First-principles data

Q: What does B2GP-PLYP-D3(BJ)//ωB97X-D3(BJ) give for O atom elimination from CHF2O upon gas-phase electron capture to leave the CHF2⁻ anion (parent molecule: difluoromethoxy radical) (remark: not checked against measurements)?
A: The thermochemical threshold energy at 0 K is 3.51 eV.

Task: estimate the r²SCAN-D4//ωB97X-D3(BJ) result for the gas-phase ion-pair formation e⁻ + GaCl(NMe3) → Ga(NMe3)⁺ + Cl⁻ + e⁻ (remark: not checked against measurements).
Answer: thermochemical threshold energy at 0 K 6.10 eV

Q: What does PBE0-D3(BJ)//ωB97X-D3(BJ) give for the gas-phase ion-pair formation e⁻ + SnEt2 → SnEt⁺ + C2H5⁻ + e⁻ (remark: not checked against measurements)?
A: The thermochemical threshold energy at 0 K is 9.17 eV.

Q: What does B2GP-PLYP-D3(BJ)//ωB97X-D3(BJ) give for the electron-induced dipolar dissociation of gaseous IrFCl2 into Cl⁻ and IrFCl⁺ (remark: not checked against measurements)?
A: The thermochemical threshold energy at 0 K is 9.15 eV.

Task: estimate the r²SCAN-D4//ωB97X-D3(BJ) result for the gas-phase dissociative ionization e⁻ + tBuI → tBu + I⁺ + 2 e⁻ (parent molecule: tert-butyl iodide).
Answer: thermochemical threshold energy at 0 K 12.45 eV

Task: estimate the PBE0-D3(BJ)//ωB97X-D3(BJ) result for the gas-phase dissociative electron attachment e⁻ + InH2(OEt) → InH(OEt) + H⁻ (remark: not checked against measurements).
Answer: thermochemical threshold energy at 0 K 2.22 eV

Task: estimate the PBE0-D3(BJ)//ωB97X-D3(BJ) result for the gas-phase dissociative ionization e⁻ + InMe(NHtBu) → InMe⁺ + NHtBu + 2 e⁻ (remark: not checked against measurements).
Answer: thermochemical threshold energy at 0 K 8.64 eV

Q: What does B2GP-PLYP-D3(BJ)//ωB97X-D3(BJ) give for the formation of the MoO(OH)⁺/OH⁻ ion pair in electron collisions with free MoO(OH)2 molecules (remark: not checked against measurements; a ground state's spin is unsure)?
A: The thermochemical threshold energy at 0 K is 10.52 eV.

Task: estimate the r²SCAN-D4//ωB97X-D3(BJ) result for the electron-attachment-induced cleavage of vapor-phase HfHF3 into neutral HfF3 and the atomic hydrogen anion (remark: not checked against measurements).
Answer: thermochemical threshold energy at 0 K 2.61 eV

Task: estimate the PBE0-D3(BJ)//ωB97X-D3(BJ) result for the gas-phase ion-pair formation e⁻ + CH2ClBr → CH2Cl⁺ + Br⁻ + e⁻ (remark: not checked against measurements).
Answer: thermochemical threshold energy at 0 K 8.27 eV

Q: What does CCSD(T)//ωB97X-D3(BJ) give for the gas-phase dissociative electron attachment e⁻ + GeMeF3 → GeMeF2⁻ + F (remark: not checked against measurements)?
A: The thermochemical threshold energy at 0 K is 3.14 eV.

Task: estimate the ωB97M-V//ωB97X-D3(BJ) result for the gas-phase dissociative ionization e⁻ + Si(OMe)2(OEt) → Si(OMe)2⁺ + OEt + 2 e⁻ (remark: not checked against measurements; a structure keeps a stray imaginary mode).
Answer: thermochemical threshold energy at 0 K 11.18 eV